Compound  Symmetry  Method  Lattice thermal conductivity along a at 300 K by the Boltzmann equation in r2SCAN [W/(m K)]  Lattice thermal conductivity along b at 300 K by the Boltzmann equation in r2SCAN [W/(m K)]  Lattice thermal conductivity along c at 300 K by the Boltzmann equation in r2SCAN [W/(m K)]  Free path beyond which half of the heat is carried at 300 K by the Boltzmann equation in r2SCAN [nm]  Mean lattice thermal conductivity with one isotope of each element at 300 K by the Boltzmann equation in r2SCAN [W/(m K)]  Share of the heat-carrying phonons' scattering that is by four-phonon collisions at 300 K by the Boltzmann equation in r2SCAN [%]
AsBa2Br  R-3m  r²SCAN  2.32  2.32  1.00  16.2  1.89  23.8